First-principles data

formula & symmetry & system & method & result \\
\hline
Ti$_{2}$NbAl$_{9}$ & #69 & - & PET-MAD-S 1.6 (machine-learned potential) & shear modulus (Hill average) 91.89 GPa; Young's modulus (Hill average) 213.9 GPa; highest zone-centre vibration of the computed cell 363.2 cm⁻¹; energy of mixing from TiAl3 and NbAl3 in the I4/mmm structure 2.156 meV/atom; Poisson's ratio (Hill average) 0.164; longitudinal speed of sound in a polycrystal 7.741 km/s \\
LaMn$_{2}$Ge$_{2}$N & #65 & - & PET-OMat-S (machine-learned potential) & shear modulus (Hill average) 52.43 GPa; Young's modulus (Hill average) 132.4 GPa; Poisson's ratio (Hill average) 0.263; longitudinal speed of sound in a polycrystal 4.785 km/s; transverse speed of sound in a polycrystal 2.713 km/s; elastic Debye temperature 357.5 K \\
CdZn$_{4}$O$_{5}$ & #160 & - & PET-OMAD-S (machine-learned potential) & shear modulus (Hill average) 32.39 GPa; Young's modulus (Hill average) 89.79 GPa; elastic constant C11 173.3 GPa; elastic constant C12 110.7 GPa; elastic constant C13 100.3 GPa; elastic constant C33 218.7 GPa \\
BaRaSe2 & P4/mmm & 1 + 1 superlattice & GGA-PBEsol & shear modulus (Hill average) 21.36 GPa; Young's modulus (Hill average) 54.13 GPa; Poisson's ratio (Hill average) 0.267; longitudinal speed of sound in a polycrystal 3.382 km/s; transverse speed of sound in a polycrystal 1.906 km/s; elastic Debye temperature 189.8 K \\